Simulation summary

With PBEsol, we obtain for KTiS2 (P-3m1, No. 164) a volume of 19.9 Å³ per atom.
Calculations on ordered Hf0.5Ti0.5Si2 (F222, No. 22) with optB88-vdW yield a formation energy of -0.41 eV per atom.